First-principles data

Q: What does PBEsol give for the (101) surface plane of Pt4NiAg (#123) (t_film = 10.7 Å)?
A: The near-Fermi-level density of states (DOS, window half-width ≈ 0.2 eV) is 1.361 states/eV per atom, the spin polarisation of the electronic states near the Fermi level is -30.12 % and the maximum local spin moment is 0.882 μB.

Task: estimate the HSE06 result for the (100) surface plane of Na3H2I (#71) (t_film = 8.6 Å).
Answer: theoretical direct gap Eg,dir 4.497 eV

Task: estimate the PET-OMat-S (machine-learned potential) result for Re substituting for Pd in Pd2In3 (P-3m1) (1 in 12).
Answer: substitution energy 2.77 eV

Task: estimate the SOGGA result for AgMnBr3 (#12).
Answer: harmonic mean of the directional hole effective masses 1.102 m_0 and maximum local spin moment 4.420 μB

Q: What does PBEsol give for a Cu_Mg center in MgTiF6 (magnesium hexafluorotitanate) (#225) (1 of 8 replaced)?
A: The substitution energy is 6.78 eV.

Q: What does r2SCAN+rVV10 give for a neutral Sn-on-Te antisite (site 4 of 4) in SnGe3Te4 (Pm) (32-atom cell)?
A: The average outward relaxation of the first-neighbor shell around the defect is -0.134 Å and the maximum host-atom displacement Δr_max is 0.162 Å.

Q: What does HSE06 give for AgInTeSe (#7)?
A: The volume is 31.2 Å^3/atom.

Task: estimate the PBEsol result for Hf2ZrN2 (#160).
Answer: lowest Γ-point phonon frequency excluding acoustic modes (imaginary reported as negative) 69.06 cm-1

Q: What does MACE-MPA-0 (machine-learned potential) give for ZnCd3Se8 (#148)?
A: The volume is 24.8 Å^3/atom.

Q: What does SevenNet-0+D3(BJ) (machine-learned potential) give for an Er_Sc center in ScAl4N5 (#119) (1 of 5 replaced)?
A: The substitution energy is 0.88 eV.

Task: estimate the LDA result for the (100) surface plane of CsAlCl4 (cesium tetrachloroaluminate) (#62) (t_film = 11.6 Å).
Answer: theoretical band gap Eg 4.95 eV

Task: estimate the r²SCAN result for BaSr2Zn (#99).
Answer: volume 44.3 Å^3/atom